Computed values

According to r2SCAN+D3(BJ)-ATM, the (010) face of As₃Ga₃In₂Sb₂ [Cm] (film thickness 8.5 Å) has an ionization energy of 4.94 eV.

At the r2SCAN+D3(BJ) level, In₈S₂Se₅Te [Pm] shows a mean atomic volume of 29.6 Å^3/atom.

At the mTASK level, BGe₃Nb₅ [P6₃/mcm] shows a density of electronic states g(E) within roughly 0.4 eV on either side of the Fermi level of 0.425 states/eV per atom.

According to vdW-DF3-opt1, a neutral Nb vacancy (site 2 of 5) in MoNb₁₄Ta [P4/mmm] (calculated in a cell of 32 atoms) has a density of electronic states g(E) within roughly 0.4 eV on either side of the Fermi level of 1.264 states/eV per atom.

At the BEEF-vdW level, the (110) face of Fe₂MnNi₂Pd [P4/mmm] (film thickness 5.5 Å) shows an electron work function of 4.68 eV.

At the hybrid DFT (HSE06) level, a 2D slab of BrCrSe [P3m1] (2 ML) (remark: doubtful) shows an ionization energy of 5.84 eV.

At the DFT (PBEsol) level, InTeS [Cmcm] shows a mean atomic volume of 25.7 Å^3/atom.

At the DFT (r2SCAN) level, a Te dopant on a S site (site 5 of 5) in Cd₂Mg₂S₅Zn [Imm2] (substitution level 1/15) shows a substitutional energy of 1.22 eV.

At the DFT (PBEsol) level, the (111) surface of NbRh3 [Pm-3m] (6.7 Å film) shows a density of electronic states g(E) within roughly 0.2 eV on either side of the Fermi level of 1.034 states/eV per atom.

According to r2SCAN+D3(BJ), a Sr dopant on a K site (next to 6 Cl) in AuCl₄K₅ [C2/m] (substitution level 1/25) (remark: doubtful) has a net spin magnetisation per cell of 0.497 μB and a maximum local spin moment of 0.018 μB.

At the PBEsol+DMFT level, the (100) surface of Ni5O8 [C2/m] (9.0 Å film) (remark: not the ground state) shows a calculated band gap of 1.21 eV.

At the hybrid DFT (HSE06) level, the (010) face of O₄TiV [P2₁/m] (film thickness 7.3 Å) shows an electron affinity of 4.22 eV.